- corundum (Al2O3), calcium-for-aluminum substitution adjacent to a carbon-for-aluminum substitution, charge 0, C1 symmetry, local vibrational mode: the 2nd highest of 3: DFT-r2SCAN KE(defect C)/KE(mode) 0.71, mode kinetic energy fraction on O at 1.29 Å from the defect's C 0.16, mode kinetic energy fraction on O at 1.33 Å from the defect's C 0.07, mode kinetic energy fraction on O at 1.25 Å from the defect's C 0.03, angle between the c axis and the displacement of the defect C atom 89 deg
- 4H-SiC, hydrogen interstitial adjacent to a missing silicon atom, 4H polytype, charge -1, C3v symmetry, local vibrational mode: the highest of 3, mainly a stretch of C-H: DFT-r2SCAN (remark: the ground state's spin is unsure) KE(defect H)/KE(mode) 0.93, mode KE fraction on one C (1.10 Å from defect H) 0.07, angle between the c axis and the displacement of the defect H atom 0 deg
- bixbyite In2O3, silicon-for-indium substitution adjacent to a nitrogen-for-oxygen substitution, charge 0, C1 symmetry, local vibrational mode: the 2nd highest of 7 found about its light atoms, mainly a stretch of O-Si: DFT-r2SCAN (remark: the structure may be metastable in r2SCAN) mode kinetic energy fraction on O at 1.71 Å from the defect's Si 0.60, KE(defect Si)/KE(mode) 0.25, mode kinetic energy fraction on O at 1.72 Å from the defect's Si 0.03, squared amplitude of the normalized mass-weighted eigenvector on an O atom close to the defect 0.02, angular deviation from ⟨111⟩ of the motion of the silicon atom in the defect 17 deg
- monoclinic HfO2, beryllium-for-hafnium substitution, charge -2, C1 symmetry, local vibrational mode: the 2nd highest of 2: DFT-r2SCAN (remark: may lie within the host's longitudinal optical band) mode kinetic energy fraction on O at 1.55 Å from the defect's Be 0.39, KE(defect Be)/KE(mode) 0.37, mode kinetic energy fraction on O at 1.53 Å from the defect's Be 0.11
- diamond cubic Si in Fd-3m, cubic, carbon interstitial adjacent to germanium on a lattice site, charge 0, Cs symmetry, local vibrational mode: the highest of 2: DFT-r2SCAN KE(defect C)/KE(mode) 0.81, mode KE fraction on one Si (1.81 Å from defect C) 0.08, mode KE fraction on one Si (1.80 Å from defect C) 0.06, mode KE fraction on one Si (1.73 Å from defect C) 0.05, angular deviation from ⟨111⟩ of the motion of the carbon atom in the defect 12 deg
- InGaZnO4 in P2/m, N on O's site, Ga and Zn ordered in rows, charge +4, C1 symmetry, local vibrational mode: the 3rd highest of 3 found about its light atoms, mostly of atoms other than the defect's N: DFT-r2SCAN (remark: further local modes may be missing) mode kinetic energy fraction on O at 1.38 Å from the defect's N 0.45, mode kinetic energy fraction on O at 1.35 Å from the defect's N 0.35, KE(defect N)/KE(mode) 0.05
- α-quartz SiO2 in P3221, Al on Si's site next to C on Si's site, charge -1, C1 symmetry, local vibrational mode: the 3rd highest of 5, in a phonon gap: DFT-r2SCAN KE(defect C)/KE(mode) 0.39, mode kinetic energy fraction on O at 1.42 Å from the defect's C 0.20, mode kinetic energy fraction on O at 1.43 Å from the defect's C 0.14, mode kinetic energy fraction on the larger contributor of 2 nearby Si atoms 0.06, mode kinetic energy fraction on O at 1.32 Å from the defect's C 0.04, fractional contribution of a nearby silicon atom to the kinetic energy of the mode (lesser of 2 such contributions) 0.02
- hexagonal GaN, nitrogen interstitial adjacent to an iron-for-gallium substitution, charge -1, Cs symmetry, local vibrational mode: the highest of 3, mainly a stretch of N-N: DFT-r2SCAN KE(defect N)/KE(mode) 0.49, fraction of the mode's kinetic energy on one N atom 1.40 Å from the defect N atom 0.49, angle between the c axis and the displacement of the defect N atom 84 deg
- β-Si3N4 in P63/m, hexagonal, hydrogen interstitial adjacent to a magnesium-for-silicon substitution, charge -1, C1 symmetry, local vibrational mode: the 2nd highest of 3 found about its light atoms, a bend or wag of H across its bond to N: DFT-r2SCAN (remark: further local modes may be missing) KE(defect H)/KE(mode) 0.89, mode kinetic energy fraction on N at 1.04 Å from the defect's H 0.08, angle between the c axis and the displacement of the defect H atom 89 deg
- hafnium zirconium oxide (HfZrO4) in Pc, monoclinic, hydrogen interstitial adjacent to an aluminum-for-zirconium substitution, polar orthorhombic phase, Hf and Zr in alternate (001) planes, charge -2, C1 symmetry, local vibrational mode: the highest of 3: DFT-r2SCAN KE(defect H)/KE(mode) 0.98